DFT results

Q: What does LDA (VWN) give for MgZrCo (Cmcm) (at 9 GPa)?
A: The average DOS within approximately ±0.2 eV of the Fermi level is 0.683 states/eV per atom.

Q: What does r2SCAN+SOC give for YPt2Al3 (P6/mmm, No. 191)?
A: The average DOS within approximately ±0.2 eV of the Fermi level is 0.396 states/eV per atom.

Q: What does LAK give for MoPt3 (Pm-3m, No. 221) (on the lattice of CrPt3)?
A: The average DOS within approximately ±0.2 eV of the Fermi level is 0.695 states/eV per atom, the ⟨vF⟩ is 4.180 10⁵ m/s, the spin polarization ratio near the Fermi energy is 63.80 % and the highest spin magnetic moment among all atomic sites is 1.862 Bohr magnetons.

Task: estimate the LDA result for TaNi2 (Fd-3m, No. 227).
Answer: average DOS within approximately ±0.2 eV of the Fermi level 1.391 states/eV per atom